{"formula": "CoSi", "sg": "P213", "case": "V_Co defect", "xc": "RPBE", "remark": "the same calculation in r2SCAN missed its lab check on diffusion in compounds", "effective energy of formation of the defect at 300 °C, stoichiometric crystal [eV]": 1.14}
{"formula": "V_Si on Si-terminated C54-TiSi2(111)", "case": "top atoms shifted to the lowest form found in the cut's own cell, with a the shortest axis and c the longest", "xc": "DFT (PBEsol)", "remark": "not checked against measurements; its lowest form is 2 × Si vacancy plus Si adatom; a lower form of the defect may exist", "E_form^eff (T = 300 °C, vs. bulk crystal at exact stoichiometry) [eV]": 0.52}
{"formula": "OsSi", "sg": "Pm-3m", "case": "Si_Os-V_Os pair", "xc": "r2SCAN meta-GGA", "remark": "this method missed its lab check on diffusion in compounds; its lowest form is 2 × Os vacancy plus Si interstitial; uses lower magnetic states in which it wasn't relaxed", "effective energy of formation of the defect at 300 °C, stoichiometric crystal [eV]": 3.39}
{"formula": "Al2Lu", "sg": "Fd-3m", "case": "V_Al defect", "xc": "r2SCAN meta-GGA", "remark": "this method missed its lab check on diffusion in compounds", "effective energy of formation of the defect at 300 °C, stoichiometric crystal [eV]": 1.70}
{"formula": "TaSi2", "sg": "P6222", "case": "V_Si defect", "xc": "DFT (PBEsol)", "remark": "the same calculation in r2SCAN missed its lab check on diffusion in compounds", "effective energy of formation of the defect at 300 °C, stoichiometric crystal [eV]": 2.10}
{"formula": "vacant Ru site at the Si-terminated (111) facet of RuSi (structure type CsCl)", "case": "unreconstructed surface, lowest-energy termination", "xc": "r2SCAN meta-GGA", "remark": "not checked against measurements; this ideal face wouldn't be stable in equilibrium", "E_form^eff (T = 300 °C, vs. bulk crystal at exact stoichiometry) [eV]": 0.49}
{"formula": "Al vacancy on Al-terminated Cmmm Al2Ti(110)", "case": "most stable ideal termination, axes chosen so that a < b", "xc": "RPBE", "remark": "not checked against measurements; uses lower magnetic states in which it wasn't relaxed; this ideal face wouldn't be stable in equilibrium", "E_form^eff (T = 300 °C, vs. bulk crystal at exact stoichiometry) [eV]": 0.16}
{"formula": "Al3Lu", "sg": "Pm-3m", "case": "Lu on Al's site paired with one Al vacancy", "xc": "DFT (PBEsol)", "remark": "the same calculation in r2SCAN missed its lab check on diffusion in compounds", "effective energy of formation of the defect at 300 °C, stoichiometric crystal [eV]": 3.22}
{"formula": "Al adatom on Al-terminated D513 Cu2Al3(0001)", "case": "without surface reconstruction", "xc": "RPBE", "remark": "not checked against measurements; another, rearranged cut of this plane is lower; this ideal face wouldn't be stable in equilibrium", "E_form^eff (T = 300 °C, vs. bulk crystal at exact stoichiometry) [eV]": -0.04}
{"formula": "the Al adatom on Al/Cu-terminated C2/m CuAl(20-1)", "case": "ideal cut, cell with β = 125°", "xc": "DFT (PBEsol)", "remark": "not checked against measurements; another, rearranged cut of this plane is lower; this ideal face wouldn't be stable in equilibrium", "E_form^eff (T = 300 °C, vs. bulk crystal at exact stoichiometry) [eV]": -0.25}
{"formula": "TiSi", "sg": "Pnma", "case": "Ti_Si-V_Si pair", "xc": "RPBE", "remark": "the same calculation in r2SCAN missed its lab check on diffusion in compounds; uses lower magnetic states in which it wasn't relaxed", "effective energy of formation of the defect at 300 °C, stoichiometric crystal [eV]": 4.49}
{"formula": "Si adatom on Si-terminated fluorite NiSi2(311)", "case": "unreconstructed surface, lowest-energy termination", "xc": "DFT (PBEsol)", "remark": "not checked against measurements; which defect holds an off-stoichiometry is unsure; this ideal face wouldn't be stable in equilibrium", "E_form^eff (T = 300 °C, vs. bulk crystal at exact stoichiometry) [eV]": -0.51}
{"formula": "Ta2Si", "sg": "I4/mcm", "case": "interstitial Si", "xc": "DFT (PBEsol)", "remark": "not checked against measurements", "effective energy of formation of the defect at 300 °C, stoichiometric crystal [eV]": 5.15}
{"formula": "Zr3Al", "sg": "Pm-3m", "case": "Al_i defect", "xc": "DFT (PBEsol)", "remark": "not checked against measurements", "effective energy of formation of the defect at 300 °C, stoichiometric crystal [eV]": 4.03}
{"formula": "the Al vacancy on Al-terminated C2/m Al8Mo3(201)", "case": "top atoms shifted to the lowest form found in the cut's own cell, cell with β = 101°", "xc": "DFT (PBEsol)", "remark": "not checked against measurements; its lowest form is 3 × Al vacancy plus 2 × Al adatom; a lower form of the defect may exist; may depend on the cell's size; this form of the face wouldn't be stable in equilibrium", "E_form^eff (T = 300 °C, vs. bulk crystal at exact stoichiometry) [eV]": 0.09}
{"formula": "RhAl", "sg": "Pm-3m", "case": "rhodium–aluminum divacancy", "xc": "RPBE", "remark": "the same calculation in r2SCAN missed its lab check on diffusion in compounds", "effective energy of formation of the defect at 300 °C, stoichiometric crystal [eV]": 1.72}
{"formula": "the Al adatom on Al/Ni-terminated D513 Ni2Al3(11-20)", "case": "ideal cut", "xc": "r2SCAN meta-GGA", "remark": "not checked against measurements; its lowest form is Al on Ni's site plus Ni adatom; this ideal face wouldn't be stable in equilibrium", "E_form^eff (T = 300 °C, vs. bulk crystal at exact stoichiometry) [eV]": -0.45}
{"formula": "Al2La", "sg": "Fd-3m", "case": "aluminum–lanthanum divacancy", "xc": "r2SCAN meta-GGA", "remark": "this method missed its lab check on diffusion in compounds", "effective energy of formation of the defect at 300 °C, stoichiometric crystal [eV]": 2.50}
{"formula": "Si adatom on a CrB-type ZrSi(111) surface terminated by both Si and Zr atoms", "case": "unreconstructed surface, lowest-energy termination", "xc": "RPBE", "remark": "not checked against measurements", "E_form^eff (T = 300 °C, vs. bulk crystal at exact stoichiometry) [eV]": 0.39}
{"formula": "the Au vacancy on Al-terminated fluorite AuAl2(111)", "case": "ideal cut, lowest-energy termination", "xc": "r2SCAN meta-GGA", "remark": "not checked against measurements; its lowest form is Al vacancy plus Al on Au's site; this ideal face wouldn't be stable in equilibrium", "E_form^eff (T = 300 °C, vs. bulk crystal at exact stoichiometry) [eV]": 1.15}
{"formula": "Cu3Al", "sg": "Pmmn", "case": "Al_Cu-V_Cu pair, with lattice parameters ordered a < b", "xc": "RPBE", "remark": "the same calculation in r2SCAN missed its lab check on diffusion in compounds", "effective energy of formation of the defect at 300 °C, stoichiometric crystal [eV]": 1.16}
{"formula": "Pd2Si", "sg": "P-62m", "case": "V_Pd defect", "xc": "DFT (PBEsol)", "remark": "the same calculation in r2SCAN missed its lab check on diffusion in compounds; the crystal distorts easily, so it may depend on the cell", "effective energy of formation of the defect at 300 °C, stoichiometric crystal [eV]": 1.11}
{"formula": "Al3Zr", "sg": "I4/mmm", "case": "V_Zr defect, D0₂₃ structure", "xc": "DFT (PBEsol)", "remark": "the same calculation in r2SCAN missed its lab check on diffusion in compounds", "effective energy of formation of the defect at 300 °C, stoichiometric crystal [eV]": 1.58}
{"formula": "Si adatom on the Si-terminated (021) surface of C49 ZrSi2", "case": "without surface reconstruction", "xc": "DFT (PBEsol)", "remark": "not checked against measurements; another, rearranged cut of this plane is lower; this ideal face wouldn't be stable in equilibrium", "E_form^eff (T = 300 °C, vs. bulk crystal at exact stoichiometry) [eV]": -0.43}